DFT results

Formula  Symmetry  Case  Method  Remark  Result  lab value
Sr2NiGa5Si  Pmmn  -  DFT (r2SCAN)  -  energy of formation -0.50 eV per atom  -
BeGeO3  R-3c  -  DFT (r2SCAN)  -  bulk modulus 251 GPa  -
Ca1 Ge2 O6 Sr1  Pmn2<sub>1</sub>  -  DFT (r2SCAN)  -  density 5.70 g/cm³; energy above competing phases 84 meV/atom; cohesive energy 5.28 eV/atom  -
FePd3Si2  P21/m  -  DFT (r2SCAN)  -  bulk modulus 183 GPa  -
cesium iron molybdenum oxide (CsFeMoO<sub>5</sub>)  Pna2<sub>1</sub>  (011) surface  DFT (r2SCAN)  may be polar  surface energy 0.34 J/m²  -
gadolinium gallium oxide (GdGaO<sub>2</sub>)  P2<sub>1</sub>  -  DFT (r2SCAN)  -  energy of formation -2.72 eV per atom  -
manganese zinc germanide (MnZnGe)  P4/nmm  -  DFT (r2SCAN)  the magnetic order is undecided  net moment 0.00 μB per atom  -
strontium calcium molybdenum oxide (SrCaMoO<sub>5</sub>)  P-1  -  DFT (r2SCAN)  -  theoretical band gap 2.56 eV  -
Er1 O6 Se1 Y1  Cc  -  r2SCAN+rVV10  -  density 6.25 g/cm³; energy above competing phases 47 meV/atom  -
scandium germanide (Sc<sub>3</sub>Ge<sub>2</sub>)  P6<sub>3</sub>/mmc  -  DFT (r2SCAN)  -  volume 19.9 Å³ per atom  -
cuprous chromite  R-3m  transition: Néel  HSE06 fit to orders  -  Curie-Weiss temperature by the fit to orders in HSE06 -83 K  Curie-Weiss temperature = -199 K
MnPdF4  R-3  -  r2SCAN+U  -  volume 12.3 Å³ per atom  -